1. ZnCd₂MgSe₄(0 0 1) surface (No. 82), a half layer of CdZn termination above 2 Se, from the bulk band edges: HSE06 hybrid DFT VBM depth below vacuum 6.8 eV
2. ordered K₀.₇₅Li₀.₂₅Si(0 1 0) surface (No. 62), a half layer of Li termination above K, from the bulk band edges: HSE06 hybrid DFT VBM depth below vacuum 3.1 eV